Calculated properties

Compound, System, Theory, Remark, O K-edge NEXAFS onset shift referenced to the same atom without the defect [eV], Shift of the intensity-weighted mean energy of the O K-edge absorption vs. the same atom with the defect absent [eV]
low-density a-InGaZnO4 (ρ = 4.75 g/cm³), "O atom (neighbours Zn at 1.82 Å (which has 3 O), In at 2.10 Å (5 O), In at 2.23 Å (5 O); 3.91 Å from the defect) at an O vacancy (charge 0; the missing O was bonded to 3 In and 1 Ga; nearest metals In at 2.0 Å, Ga at 2.0 Å, In at 2.2 Å, In at 2.5 Å and Zn at 3.5 Å)", r2SCAN with half a core hole, such values missed their lab check; a learned potential made the glass, -0.55, -0.19